{"formula": "Ag2W5S12", "sg": "P2, No. 3", "xc": "r²SCAN+rVV10", "shear modulus [GPa]": 19, "Young's modulus [GPa]": 49}